{"compound": "γ-CuBr(1 1 0) surface", "space_group": "F-43m", "system": "6.1-Å-thick slab", "method": "PBEsol+D3(BJ)", "remark": "doubtful: it includes the strain energy of another functional's geometry", "surface energy [J/m2]": 0.25}
{"compound": "trigonal MnZnSe2(11-20) surface", "space_group": "P3m1", "system": "4.0-Å-thick slab", "method": "DFT-LDA", "remark": "doubtful: it includes the strain energy of another functional's geometry", "surface energy [J/m2]": 0.47}
{"compound": "zinc blende AlP(1 1 0) surface", "space_group": "F-43m", "system": "15.5-Å-thick slab", "method": "GGA-PBEsol", "surface energy [J/m2]": 1.00}
{"compound": "Ni2Cu3", "space_group": "C2/m", "system": "(001) surface, 4.0 Å film", "method": "EAM (force field)", "surface energy [J/m2]": 2.08}
{"compound": "LiInO2", "space_group": "I41/amd", "system": "(001) surface, 7.1 Å film", "method": "PBE+D3(BJ)", "remark": "doubtful: it includes the strain energy of another functional's geometry", "surface energy [J/m2]": 1.08}
{"compound": "orthorhombic HfTiC(0 1 0) surface", "space_group": "Cmmm", "system": "15.3-Å-thick slab", "method": "GGA-PBEsol", "surface energy [J/m2]": 2.69}
{"compound": "MnP-type NiSi(1 0 0) surface", "system": "7.8-Å-thick slab", "method": "revPBE", "remark": "doubtful: it includes the strain energy of another functional's geometry", "surface energy [J/m2]": 2.05}
{"compound": "rutile-type NiF2(0 0 1) surface", "system": "7.7-Å-thick slab", "method": "LDA+U", "remark": "doubtful: it includes the strain energy of another functional's geometry", "surface energy [J/m2]": -0.26}
{"compound": "orthorhombic PdAuSn8(0 1 0) surface", "space_group": "C222", "system": "5.8-Å-thick slab", "method": "r2SCAN+rVV10", "surface energy [J/m2]": 0.49}
{"compound": "Ag2GaAlO4", "space_group": "P-3m1", "system": "(11-20) surface, 6.0 Å film", "method": "SevenNet-l3i5 (machine-learned potential)", "surface energy [J/m2]": 0.76}
{"compound": "ferroelectric LiTaO3(11-20) surface", "space_group": "R3c", "system": "7.8-Å-thick slab", "method": "r2SCAN+rVV10", "surface energy [J/m2]": 1.74}
{"compound": "tetragonal Hf2TiCN2(0 0 1) surface", "space_group": "I4/mmm", "system": "6.9-Å-thick slab", "method": "r2SCAN+SOC", "surface energy [J/m2]": 1.21}